Formula & Space group & Case & Functional & Remark & Result \\
\hline
CH3O adsorbed on Mo/Si-terminated tetragonal MoSi2(110) & - & - & optB88-vdW//rev-vdW-DF2 & the same calculation in rev-vdW-DF2 missed its lab check & formation energy referenced to gas-phase CH$_4$, H$_2$O and H$_2$ 0.09 eV \\
gas-phase dissociation Zn(vinyl)2 → Zn(vinyl) + C2H3 & - & - & CCSD(T)//ωB97X-D3(BJ) & not checked against measurements & D_0 3.63 eV \\
a-Ga-Zn-O (cation ratio Ga:Zn = 1:5) & - & O atom (bonded to 1 Ga and 3 Zn; 3.40 Å from the defect) at an O vacancy holding two H (charge +2; as one H on metal and a hydroxyl; the missing O was bonded to 4 Zn; nearest metals Zn at 2.1 Å, Zn at 2.2 Å, Zn at 2.3 Å, Zn at 2.8 Å and Zn at 3.7 Å) & r2SCAN & such values missed their lab check; a learned potential made the glass & electric quadrupole coupling constant C_Q of the O-17 nucleus -1.47 MHz; η$_Q$ 0.81 \\
polar o-ZrO$_2$ co-doped on the cation sublattice with Y (12.5%) and Nb (12.5%) & - & stress-free, Zr$_{24}$Y$_4$Nb$_4$O$_{64}$ SQS supercell, one configuration & r2SCAN+rVV10 & - & direction-averaged clamped-strain static permittivity 27.5; clamped static relative permittivity along a (long axis) 22.8; ε$_{22}$(0), electronic plus ionic, at fixed strain 29.5; static dielectric constant parallel to the polarization axis c at constant strain 30.4 \\
NH$_2$/NH-terminated amorphous Si$_3$N$_4$ (4.3 NH$_2$/nm², 4.3 NH/nm²) & - & bis(ethylcyclopentadienyl)ruthenium adsorbed on a full inhibitor layer of HCOOH (bound by HCOOH + NH2* → CHO2* + NH3; 4.3 per nm²), less one molecule per cell,, A = 1.16 nm² per cell & rev-vdW-DF2//r2SCAN+rVV10 & not checked against measurements; crowded by its periodic images; one patch of a glass that a learned potential made; the slab has a lower form & molecular E$_{ads}$, negative for exothermic adsorption -0.93 eV \\
[SbOF(OH)$_4$]2- in aqueous media & - & octahedral coordination, spin singlet & ωB97M-V/SMD//B3LYP-D4 with no outer waters & - & HOMO eigenvalue -9.430 eV; LUMO energy level (E$_{LUMO}$, potentially a diffuse state) 0.558 eV; continuum solvation energy -937.2 kJ/mol; electric dipole moment with respect to the center of mass 2.67 D \\
hydrolysis of Ge(OH)$_3$–OGe(OH)$_3$ (a cluster mimicking GeO$_2$) at the Ge–O bond promoted by NH$_3$(aq) & - & 3 additional explicit H₂O, etchant at 1 mol L⁻¹, associative reaction path & ωB97M-V/SMD//B3LYP-D4 & this method missed its lab check & reactant-complex free energy at 25 °C, referenced to the free reactants 8.9 kJ/mol; relative Gibbs energy of TS1 (Ge-O bond forming and H transfer, 25 °C, separated reactants taken as zero) 24.8 kJ/mol; relative Gibbs energy of the intermediate adduct (25 °C, separated reactants taken as zero) 2.1 kJ/mol; Gibbs free energy of TS2 (Ge–O bond cleavage) relative to the separated reactants at 25 °C 32.5 kJ/mol; Gibbs energy ΔG of the post-reactive complex relative to the reactants at infinite separation (25 °C) 19.8 kJ/mol \\
pristine m-HfO$_2$(001) & - & ordered monolayer of the carboxylic acid C5H10O2 (R-COOH → RCOO* + H*, R = butyl, H* on a surface anion), 2.53 molecules per square nanometre, with 2 in the computational cell & rev-vdW-DF2 & includes a rearrangement of the surface & tail gauche bond count 0 per cell; mean number of surface anchoring bonds 2 per molecule; average O(molecule)–Hf(surface) bond distance 2.17 Å \\
adsorbate-free Ru(0001) & - & surface Ru atom (bonded to 9 Ru, and to Al and C of the adsorbate; 0.1 Å above the adsorbate-free surface's top heavy atom; one of 2 alike) beside intact adsorbed AlMe2Cl, adsorbed at an areal density of 0.99/nm² & PBEsol ΔSCF on r2SCAN+rVV10 geometries & its lab check passed, but had no case like this; at best metastable, as a reacted form is lower & Fermi-referenced Ru 3d5/2 XPS binding energy calibrated to a single measured peak 279.72 eV; ΔE$_B$(Ru 3d5/2) relative to the substrate line -0.27 eV \\
Ir$_{80}$C$_{20}$ in the amorphous state & - & rapidly cooled from the melt, vibrations excluded & PBEsol + Kubo-Greenwood & the same calculation in r2SCAN missed its lab check on glasses; some light atoms bonded to each other; not fully relaxed; a learned potential made the glass & residual resistivity 115 micro-ohm cm \\
amorphous In-Ga-Zn oxide (In:Ga:Zn = 4:2:3) & - & O atom (bonded to 2 Ga and 1 Zn at 1.83 to 1.96 Å), defect-free, quenched sample 2 & LAK on r2SCAN geometries & such values missed their lab check; a learned potential made the glass & electric quadrupole coupling constant C_Q of the O-17 nucleus 5.31 MHz \\
wurtzite AlN co-doped with Ca (16.7% of cation sites) and Hf (16.7% of cation sites) & - & (0001) layer biaxially strained by -3%, one Al$_{32}$Ca$_8$Hf$_8$N$_{48}$ quasirandom cell, no configurational averaging & r2SCAN+rVV10 & not checked against measurements & lattice parameter a 3.199 Å; unit-cell dimension along the c axis 5.292 Å \\
cubic boron nitride & F-43m & Frank partial at the edge of an interstitial-type faulted loop, b = 1/3⟨111⟩, ξ = ⟨110⟩, SF plane (111), best core geometry from the search, dipole configuration under periodic boundary conditions, core spacing 12 Å & r2SCAN & not checked against measurements & lowest Voronoi volume change per atom with respect to the bulk, B core -12.8 %; maximum change in atomic Voronoi volume relative to bulk at the B core 23.6 % \\
an isolated pair of neutral Nb atoms & - & lowest electronic state found, relative to the separate atoms & scalar-relativistic LDA & not checked against measurements & interaction energy at a separation of 0.7 Å 814.6 eV; interaction energy at a separation of 0.8 Å 496.5 eV; interaction energy at a separation of 0.9 Å 298.9 eV; interaction energy at a separation of 1 Å 177.9 eV; interaction energy at a separation of 1.1 Å 105.1 eV; interaction energy at a separation of 1.2 Å 60.84 eV \\
gas-phase dissociation TiCpF⁺ → TiCp + F⁺ & - & - & ωB97M-V//ωB97X-D3(BJ) & not checked against measurements; a ground state's spin is unsure & dissociation energy D_0 17.76 eV \\
substitutional Ag on the W site in amorphous WSi$_2$ & - & site-averaged & r2SCAN & a learned potential made the glass & QTAIM charge of Ag -0.30 e; Ag Bader volume 16.5 Å3; local magnetic moment of Ag 0.0 μ_B; distance between Ag and the closest atom 2.50 Å \\